First-principles data

r2SCAN+rVV10 predicts that a surface O atom (bonded to 2 Hf, and to Zn of the adsorbate; level with the adsorbate-free surface's top heavy atom) beside intact adsorbed ZnEt2 on clean m-HfO2(-111) (surface concentration Γ = 0.76 nm⁻²) has a min. O-Hf bond distance of 1.99 Å, a maximum O–Hf bond length of 2.05 Å and a bond length between surface O and adsorbate Zn of 2.07 Å.